formula & space group & system & functional & remark & result \\
\hline
hydroxylated α-Al2O3(0001) (15.3 bridging OH/nm²) & - & C atom (bonded to 3 H and C; one of 2 alike) of intact adsorbed Mg(EtCp)2, coverage 0.73 per nm² & HSE06 ΔSCF on r2SCAN+rVV10 geometries & not checked against measurements; partly dissociated, with a bond stretched by over 18% & core-level C 1s binding-energy shift (relative to C bonded to 3 H and C in gaseous Mg(EtCp)2, a mean over 2 such atoms) -2.16 eV \\
bare Ir(111) & - & C atom (bonded to H and 2 C, and to Ir of the surface; one of 3 alike) of intact adsorbed pyridine, coverage 0.98 per nm² & RPBE ΔSCF on r2SCAN+rVV10 geometries & not checked against measurements & core-level C 1s binding-energy shift (relative to C bonded to H and 2 C in gaseous pyridine, a mean over 3 such atoms, after adding the adsorbate-free surface's work function) -1.10 eV \\
bare m-ZrO2(-111) surface & - & C atom (bonded to 3 H and C; one of 3 alike) of intact adsorbed dicobalt hexacarbonyl tert-butylacetylene, coverage 0.75 per nm² & r2SCAN ΔSCF on r2SCAN+rVV10 geometries & not checked against measurements; at best metastable, as a reacted form is lower & core-level C 1s binding-energy shift (relative to C bonded to 3 H and C in gaseous CCTBA) -1.12 eV; initial-state part of the C 1s shift (relative to C bonded to 3 H and C in gaseous CCTBA) -0.39 eV; final-state (screening) part of the C 1s shift (relative to C bonded to 3 H and C in gaseous CCTBA) -0.73 eV \\
α-cristobalite SiO2(101) slab with single (Q3) silanols at a coverage of 4.9 nm⁻² & - & C atom (in C10H10Y; bonded to H, 2 C and Y; one of 10 alike) of the adsorbed product of the step O-H* + YCp3 → O-Y(C5H5)2* + CpH, coverage 0.61 per nm² & r2SCAN ΔSCF on r2SCAN+rVV10 geometries & not checked against measurements; the product may have lower forms & core-level C 1s binding-energy shift (relative to C bonded to H, 2 C and Y in gaseous YCp3) -0.32 eV; initial-state part of the C 1s shift (relative to C bonded to H, 2 C and Y in gaseous YCp3) 0.12 eV; final-state (screening) part of the C 1s shift (relative to C bonded to H, 2 C and Y in gaseous YCp3) -0.44 eV \\
bare anatase TiO2(101) & - & C atom (in C4H12HfN2; bonded to 3 H and N; one of 4 alike) of the adsorbed product of the step Hf(NMe2)3* → Hf(NMe2)2* + NMe2* (earlier: Hf(NMe2)4 dissociates at its bond to NMe2), coverage 0.86 per nm² & PBEsol ΔSCF on r2SCAN+rVV10 geometries & not checked against measurements; the product may have lower forms & C 1s core-level shift (CLS) vs. C bonded to 3 H and N in gas-phase TDMAH, averaged over 8 such atoms -0.39 eV \\
bare Cu(111) & - & C atom (bonded to H, 2 C and La; one of 15 alike) of intact adsorbed LaCp3, coverage 1.14 per nm² & PBEsol ΔSCF on r2SCAN+rVV10 geometries & not checked against measurements; at best metastable, as a reacted form is lower & core-level C 1s binding-energy shift (relative to C bonded to H, 2 C and La in gaseous LaCp3, after adding the adsorbate-free surface's work function) -1.30 eV \\
Ru(0001) with a quarter monolayer of atomic oxygen adsorbed at hcp hollows in a (2×2) arrangement & - & C atom (bonded to 4 C; one of 2 alike) of intact adsorbed 2,2,6,6-tetramethyl-3,5-heptanedione (enol), coverage 0.57 per nm² & RPBE ΔSCF on r2SCAN+rVV10 geometries & not checked against measurements & core-level C 1s binding-energy shift (relative to C bonded to 4 C in gaseous Hthd, a mean over 2 such atoms, after adding the adsorbate-free surface's work function) -0.21 eV \\
β-Si3N4 (10-10) with surface densities of 4.5 nm⁻² for NH2 and 4.5 nm⁻² for NH & - & C atom (bonded to 2 H, C and Zn; one of 2 alike) of intact adsorbed ZnEt2, coverage 0.76 per nm² & r2SCAN ΔSCF on r2SCAN+rVV10 geometries & not checked against measurements & carbon 1s core-level binding energy shift relative to C with 2 H, C and Zn neighbours in gaseous diethylzinc -1.80 eV; C 1s core-level binding energy shift, initial-state term, relative to C bonded to 2 H, C and Zn in diethylzinc vapor -0.70 eV; final-state (screening) part of the C 1s shift (relative to C bonded to 2 H, C and Zn in gaseous ZnEt2) -1.10 eV \\
bare TiN(100) & - & C atom (in C10H24N3W; bonded to N and 3 C; one of 2 alike) of the adsorbed product of the step W(NtBu)2(NMe2)2 → W(NtBu)2(NMe2)* + NMe2*, coverage 0.86 per nm² & PBEsol ΔSCF on r2SCAN+rVV10 geometries & not checked against measurements; the product may have lower forms; the hole is probably overscreened in this small cell; a charge-transfer final state, so the main line may lie higher & core-level C 1s binding-energy shift (relative to C bonded to N and 3 C in gaseous W(NtBu)2(NMe2)2, after adding the adsorbate-free surface's work function) -1.40 eV \\
bare Mo(110) surface & - & C atom (bonded to 3 H and C; one of 6 alike) of intact adsorbed Mo(NtBu)2(NMe2)2, coverage 0.65 per nm² & r2SCAN ΔSCF on r2SCAN+rVV10 geometries & not checked against measurements; at best metastable, as a reacted form is lower & core-level C 1s binding-energy shift (relative to C bonded to 3 H and C in gaseous Mo(NtBu)2(NMe2)2, after adding the adsorbate-free surface's work function) -0.56 eV; initial-state part of the C 1s shift (relative to C bonded to 3 H and C in gaseous Mo(NtBu)2(NMe2)2, after adding the adsorbate-free surface's work function) 1.34 eV; final-state (screening) part of the C 1s shift (relative to C bonded to 3 H and C in gaseous Mo(NtBu)2(NMe2)2, after adding the adsorbate-free surface's work function) -1.90 eV \\
bare Ta(110) & - & C atom (bonded to O and 2 C, and to Ta of the surface; one of 2 alike) of intact adsorbed hexafluoroacetylacetone (enol), coverage 0.81 per nm² & RPBE ΔSCF on r2SCAN+rVV10 geometries & not checked against measurements & core-level C 1s binding-energy shift (relative to C bonded to O and 2 C in gaseous Hhfac, a mean over 2 such atoms, after adding the adsorbate-free surface's work function) -3.56 eV \\
fluorinated monoclinic HfO2(001), with 7.6 bridging F per nm² & - & C atom (bonded to H and 2 C) of intact adsorbed hexafluoroacetylacetone (enol), coverage 0.95 per nm² & HSE06 ΔSCF on r2SCAN+rVV10 geometries & not checked against measurements; one of several forms of this termination; the surface is metastable, as it has a lower form; at best metastable, as a reacted form is lower & ΔE_B(C 1s) relative to C bound to H and 2 C in gaseous H(hfac) -1.71 eV \\
amorphous Si2N2O terminated with 1.7 NH2, 3.4 OH and 3.4 NH per nm² & - & C atom (bonded to O and 2 C) of intact adsorbed hexafluoroacetylacetone (enol), coverage 0.85 per nm² & HSE06 ΔSCF on r2SCAN+rVV10 geometries & not checked against measurements; one small patch, and a learned potential made the glass; the surface is metastable, as it has a lower form; at best metastable, as a reacted form is lower & C 1s core-electron binding energy (CEBE) shift relative to C attached to O and 2 C in hexafluoroacetylacetone vapor, with heavy neighbors 1.23, 1.43 and 1.54 Å away -2.50 eV \\
clean Ge(100)-p(2×2) with buckled dimers & - & C atom (in CH2; bonded to 2 H, and to 2 Ge of the surface) of reacted CH2 (inserted into a surface Ge-Ge bond), coverage 0.78 per nm² & HSE06 ΔSCF on r2SCAN+rVV10 geometries & not checked against measurements; other products may be lower & C 1s chemical shift referenced to the carbon atom bonded to 4 H in the free CH4 molecule -2.50 eV \\
SiO2/4H-SiC (polar faces, model 4) & - & C atom (bonded to 1 O at 1.40 Å and 3 C at 1.63 to 1.67 Å; bonded to the added O; 0.9 Å into the 4H-SiC from the interface at the Si face (0001) of 4H-SiC) at a regular C-C bond with added O (charge 0; 0.5 Å into the 4H-SiC from the interface at the Si face (0001) of 4H-SiC) in a stack & r2SCAN ΔSCF on HSE06 geometries & atoms' shifts narrowly missed their lab check; one small model of the interface; a bond of the stack has broken; the named bond stays whole, and another breaks & C 1s binding energy shift with respect to the same atom without the defect 1.46 eV \\
gaseous methylsilane (SiH3Me) & - & C atom (bonded to 3 H and Si), isolated molecule & CCSD(T) with a fixed core hole on r2SCAN+rVV10 geometries & - & C 1s chemical shift referenced to the carbon atom bonded to 4 H in the free CH4 molecule -0.49 eV \\
4H-SiC & P63mc & O on C's site next to Si on C's site, 4H polytype, charge +2, on the C site with 4 Si at 1.88 to 1.90 Å and the C site with 4 Si at 1.89 Å, atom: C with 4 Si at 1.83 to 1.94 Å, 3.2 Å from the defect & HSE06 ΔSCF on r2SCAN geometries & such values missed their lab check & C 1s BE shift referenced to the same crystallographic site in the pristine host 1.11 eV; C 1s binding energy minus its site-averaged value in the defect-free lattice 1.14 eV \\
bare W(110) surface & - & C atom (bonded to 2 H, N and C; one of 3 alike) of intact adsorbed Hf(NEtMe)4, coverage 0.67 per nm² & PBEsol ΔSCF on r2SCAN+rVV10 geometries & not checked against measurements & core-level C 1s binding-energy shift (relative to C bonded to 2 H, N and C in gaseous Hf(NEtMe)4, after adding the adsorbate-free surface's work function) -0.34 eV \\
OH-terminated amorphous InGaZnO4 (6.9 OH nm⁻²) & - & C atom (bonded to H and 2 C; C-C 1.38 to 1.45 Å) of intact adsorbed Pt(MeCp)Me3, coverage 0.86 per nm² & r2SCAN ΔSCF on r2SCAN+rVV10 geometries & not checked against measurements; one small patch, and a learned potential made the glass; the surface is metastable, as it has a lower form; partly dissociated, with a bond stretched by over 18%; a bond of the surface opens & core-level C 1s binding-energy shift (relative to C bonded to H, 2 C and Pt in gaseous Pt(MeCp)Me3, 1.43, 1.43 and 2.33 Å from its heavy neighbours) -1.34 eV; initial-state part of the C 1s shift (relative to C bonded to H, 2 C and Pt in gaseous Pt(MeCp)Me3, 1.43, 1.43 and 2.33 Å from its heavy neighbours) -0.45 eV; final-state (screening) part of the C 1s shift (relative to C bonded to H, 2 C and Pt in gaseous Pt(MeCp)Me3, 1.43, 1.43 and 2.33 Å from its heavy neighbours) -0.89 eV \\
GaN(10-10) with coadsorbed NH2 and H, one on each first-layer Ga and N atom, respectively & - & C atom (in C5H7O2, which has no bond to the surface; bonded to H and 2 C) of reacted acetylacetone (enol) (split into C5H7O2 (with no bond to the surface) and H (on N)), coverage 1.01 per nm² & HSE06 ΔSCF on r2SCAN+rVV10 geometries & not checked against measurements; other products may be lower & C 1s core-electron binding energy shift (ΔCEBE) from the C whose bonded neighbours are H and 2 C in gas-phase H(acac) -2.08 eV \\
bare MgO(100) & - & C atom (bonded to 3 H and C; one of 4 alike) of intact adsorbed Hf(NEtMe)4, coverage 0.71 per nm² & HSE06 ΔSCF on r2SCAN+rVV10 geometries & not checked against measurements & ΔBE(C 1s) vs. C bonded to 3 H and 1 C in Hf(NEtMe)4(g) -0.84 eV \\
gaseous N,N'-dimethylacetamidine (HMe-amd) & - & C atom (bonded to 2 N and C), isolated molecule & CCSD(T) with a fixed core hole on r2SCAN+rVV10 geometries & - & C 1s chemical shift referenced to the carbon atom bonded to 4 H in the free CH4 molecule 1.36 eV \\
fluorinated (111) surface of cubic bixbyite In2O3 with 3.4 bridging F atoms per nm² & - & C atom (in C5HF6O2; bonded to 3 F and C; one of 2 alike) of reacted hexafluoroacetylacetone (enol) (split into C5HF6O2 (on In) and H (on O)), coverage 0.56 per nm² & r2SCAN ΔSCF on r2SCAN+rVV10 geometries & not checked against measurements; other products may be lower & core-level shift of C 1s with respect to the C bonded to 3 F and C in gaseous hexafluoroacetylacetone, averaged over 2 such atoms -1.06 eV; initial-state part of the C 1s shift (relative to C bonded to 3 F and C in gaseous Hhfac, a mean over 2 such atoms) -0.01 eV; final-state (screening) part of the C 1s shift (relative to C bonded to 3 F and C in gaseous Hhfac, a mean over 2 such atoms) -1.05 eV \\
bare diamond(100), with symmetric dimers (2×1) & - & C atom (in C2H5S; bonded to 2 H, C and S) of reacted EtSH (split into C2H5S (on C) and H (on C)), coverage 0.99 per nm² & HSE06 ΔSCF on r2SCAN+rVV10 geometries & not checked against measurements; other products may be lower & core-level binding-energy shift of C 1s with respect to C bonded to 2 H, C and S in EtSH vapor -1.00 eV \\
bare θ-TaN(0001), ending in Ta & - & C atom (in C4H12NSi; bonded to 3 H and Si) of reacted SiMe3(NMe2) (split into C4H12NSi (on Ta), CH2 (on Ta) and H (on Ta)), coverage 1.12 per nm² & r2SCAN ΔSCF on r2SCAN+rVV10 geometries & not checked against measurements; the surface is metastable, as it has a lower form; other products may be lower & core-level C 1s binding-energy shift (relative to C bonded to 3 H and Si in gaseous SiMe3(NMe2), after adding the adsorbate-free surface's work function) -0.50 eV; initial-state C 1s CLS (ref.: C bonded to 3 H and Si in gas-phase DMATMS, work function Φ of the adsorbate-free surface added) 1.81 eV; final-state term of ΔE_B(C 1s) relative to C bonded to 3 H and Si in gaseous (CH3)3SiN(CH3)2 (adsorbate-free work function φ added to the surface E_B) -2.31 eV \\